Computed values

- clean Ru(0001), reaction Ru(tmm)(CO)3 → Ru(tmm)(CO)2* + CO* (Ru(tmm)(CO)3 = tricarbonyl(trimethylenemethane)ruthenium) at a full inhibitor layer of diethyl disulfide (bound by Et2S2 → 2 C2H5S*; 2.5 per nm²), less one molecule per cell,, simulation cell cross-section 1.57 nm²: rev-vdW-DF2//r2SCAN+rVV10 (remark: not checked against measurements; from a constrained structure, not a true saddle; the inhibitors move aside, over an unknown barrier) apparent barrier (transition state vs. separated reactants) -2.80 eV, E_TS(inhibited) − E_TS(uninhibited), each at its best site 0.54 eV
- clean, unfunctionalized surface of amorphous HfO2, reaction Mo(CO)6 → Mo(CO)5* + CO, simulation cell cross-section 1.19 nm²: r2SCAN+rVV10 (remark: one patch of a glass that a learned potential made) desorption energy E_des of the gas-phase product 0.26 eV
- clean TiN(100) surface, bis(ethylcyclopentadienyl)ruthenium adsorbed on a full inhibitor layer of 1,3-diisopropylimidazol-2-ylidene (bound by IiPr → C9H15N2* + ½ H2; 1.7 per nm²), less one molecule per cell,, simulation cell cross-section 1.78 nm²: transition-state theory on r2SCAN+rVV10 (remark: not checked against measurements; its electronic state is in doubt; with estimated vibrations) activation energy for molecular desorption from the Arrhenius equation at 250 °C 1.07 eV, log10 of the frequency factor for molecular desorption in s⁻¹ at 250 °C 18.2, log10 of the molecular desorption rate constant in s⁻¹ at 150 °C 5.5, log10 of the molecular desorption rate constant in s⁻¹ at 250 °C 7.9, log10 of the molecular desorption rate constant in s⁻¹ at 350 °C 9.6
- clean Cu(111), reaction [C4H2S]H* + RuO4 → [C4H2S]ORuO2(OH)* at a full inhibitor layer of thiophene (bound by thiophene → C4H3S* + ½ H2; 4.7 per nm²), supercell area 1.48 nm², p_gas = 10 Pa: transition-state theory on optB88-vdW//r2SCAN+rVV10 (remark: not checked against measurements; the adsorbed precursor is ionized, so this holds only at about one per cell; with estimated vibrations) common logarithm of the net per-site reaction rate in s⁻¹ at 150 °C, competition from other reactions ignored 2.8, common logarithm of the net per-site reaction rate in s⁻¹ at 250 °C, competition from other reactions ignored 2.3, common logarithm of the net per-site reaction rate in s⁻¹ at 350 °C, competition from other reactions ignored 1.2
- clean W(110), SiH2I2 adsorbed on a full inhibitor layer of aniline (bound by aniline → C6H6N* + ½ H2; 2.7 per nm²), less one molecule per cell,, supercell area 1.48 nm², p_gas = 10 Pa: transition-state theory on rev-vdW-DF2//r2SCAN+rVV10 (remark: not checked against measurements; with estimated vibrations) log10 of the equilibrium site occupancy (fraction of sites) by the intact molecule at 400 °C, neglecting reactions 0.0
- non-crystalline SiO2 with 4.1 surface OH groups per square nanometer, reaction O-H* + HfCl4 → O-HfCl3* + HCl at a full inhibitor layer of (dimethylamino)dimethyl(octyl)silane (bound by SiMe2(nOct)(NMe2) + H* → SiC10H23* + C2H7N; 2.8 per nm²), less one molecule per cell,, simulation cell cross-section 1.45 nm²: r2SCAN+rVV10 (remark: not checked against measurements; an unconfirmed saddle; one patch of a glass that a learned potential made; the reference layer relaxed to a lower form; the slab has a lower form) apparent barrier (transition state vs. separated reactants) -0.13 eV, activation energy from the adsorbed state 0.83 eV, E_TS(inhibited) − E_TS(uninhibited), each at its best site 0.60 eV